| Crystal | Case | Functional | Remark | Change in ionisation energy from the bare film (from the bulk band edge, mean of both faces) [eV] |
|---|---|---|---|---|
| a free-standing (001) film of 6 cation layers cut from α-PbO2-type (Pbcn) TiO2 | indexed on a 4.5 × 5.5 × 4.9 Å cell, 2×1 cell, with 2 HF taken up on each face per 50 Å² cell | one-shot HSE06 on r2SCAN+rVV10 orbitals and geometries | not checked against measurements; sensitive to the arrangement of H | 0.58 |
| a free-standing (010) film of 6 cation layers cut from polar orthorhombic (Pca21) ZrO2 | polar axis c, with 2 NH3 taken up on each face per 27 Å² cell | r2SCAN+rVV10 | not checked against measurements; the bare film is only metastable; sensitive to the arrangement of H | -3.11 |
| unsupported 12-cation-layer (101) slab cleaved from ferroelectric o-HfO₂ (Pca21) | polar axis c, with 1 × (OH⁻ added on the positive face and H⁺ added on the negative face) per 36 Å² cell | r2SCAN+rVV10 | not checked against measurements; the bare film is only metastable; sensitive to the arrangement of H | -0.56 |